| Formula | Space group | System | Functional | Remark | Result |
|---|---|---|---|---|---|
| WC-type TaN | - | Li_{Ta} center | PBEsol | not checked against measurements | change in defect formation energy at -1.5% volumetric strain under hydrostatic deformation -91 meV; change in defect formation energy at +1.5% volumetric strain under hydrostatic deformation 73 meV; formation energy shift under -2% in-plane biaxial strain on (001) 0 meV; formation energy shift under +2% in-plane biaxial strain on (001) -110 meV; change in defect formation energy at -1% strain under uniaxial stress along [100] 10 meV; change in defect formation energy at +1% strain under uniaxial stress along [100] -11 meV |
| monoclinic HfO2 | - | C_{O} center, minimum-energy configuration at every charge state | HSE06 | the supercell may bias an open shell's anisotropy; not checked against measurements | formation energy change ΔE_form at the VBM for defect charge +1 and a -1.5% hydrostatic change in cell volume 44 meV; formation energy change ΔE_form at the VBM for defect charge +1 and a +1.5% hydrostatic change in cell volume -48 meV; change in defect formation energy at -2% biaxial strain in the (001) plane for charge state +1, with the Fermi level at the VBM 127 meV; change in defect formation energy at +2% biaxial strain in the (001) plane for charge state +1, with the Fermi level at the VBM -209 meV; change in defect formation energy at -1% strain under uniaxial stress along [100], charge state +1, Fermi level at the VBM 14 meV; change in defect formation energy at +1% strain under uniaxial stress along [100], charge state +1, Fermi level at the VBM -23 meV |
| Mo | - | Ga_{Mo} center | PBEsol | this method missed its lab check | change in defect formation energy at -1.5% volumetric strain under hydrostatic deformation -37 meV; change in defect formation energy at +1.5% volumetric strain under hydrostatic deformation 31 meV; formation energy shift under -2% in-plane biaxial strain on (110) -65 meV; formation energy shift under +2% in-plane biaxial strain on (110) 35 meV; change in defect formation energy at -1% strain under uniaxial stress along [100] -17 meV; change in defect formation energy at +1% strain under uniaxial stress along [100] 5 meV |
| monoclinic ZrO2 | P21/c | Os_{Zr} center, minimum-energy configuration at every charge state | HSE06 | the supercell may bias an open shell's anisotropy; not checked against measurements | formation energy change ΔE_form at the VBM for defect charge +1 and a -1.5% hydrostatic change in cell volume -34 meV; formation energy change ΔE_form at the VBM for defect charge +1 and a +1.5% hydrostatic change in cell volume 19 meV; change in defect formation energy at -2% biaxial strain in the (001) plane for charge state +1, with the Fermi level at the VBM -372 meV; change in defect formation energy at +2% biaxial strain in the (001) plane for charge state +1, with the Fermi level at the VBM 244 meV; change in defect formation energy at -1% strain under uniaxial stress along [100], charge state +1, Fermi level at the VBM -41 meV; change in defect formation energy at +1% strain under uniaxial stress along [100], charge state +1, Fermi level at the VBM 40 meV |